Calculated properties

compound & space group & system & theory & result \\
\hline
Ca$_3$ZnCoO$_6$ & C2/c & - & r2SCAN+U & net magnetic moment 0.00 μB/atom \\
ThTi$_6$N$_2$ & P2$_1$2$_1$2 & - & r²SCAN & density 6.45 g/cm³; energy above competing phases 26 meV/atom; cohesive energy 5.79 eV/atom; states at Fermi level 0.60 per eV per atom \\
L21 Rh$_2$MnGe & - & (110) face & r²SCAN & work function 4.68 eV \\
TiV4W3 & P-4m2 & - & DFT-LDA & volume 13.9 Å³/atom \\